Calculated properties

HSE06 run on MoSrF7 in P2_1 finished: calculated direct band gap = 2.21 eV
HSE06 run on NaSbBr2F4 in P4_2/m finished: calculated direct band gap = 4.05 eV, calculated E_g^SOC = 3.78 eV, calculated minimum vertical band gap in the presence of SOC = 4.01 eV
HSE06 run on VGdO3 in Pnma finished: calculated direct band gap = 2.35 eV
HSE06 run on NbO2 in P2_1/c finished: calculated direct band gap = 0.76 eV
HSE06 run on Co5Nb4As5 in I-4 finished: calculated direct band gap = 1.89 eV, calculated E_g^SOC = 1.76 eV
HSE06 run on Na2LiBr3 in C2/m finished: calculated direct band gap = 5.66 eV, calculated E_g^SOC = 5.48 eV, calculated minimum vertical band gap in the presence of SOC = 5.48 eV
r2SCAN+rVV10 run on ThTlSe2Cl in P2_1/m finished: calculated direct band gap = 2.60 eV, calculated E_g^SOC = 2.36 eV
GW (G0W0@r2SCAN) run on NbF4 in I4/mmm finished: calculated direct band gap = 3.38 eV, calculated E_g^SOC = 3.17 eV, VBM quasiparticle weight Z = 0.72, quasiparticle residue at the bottom of the conduction band = 0.74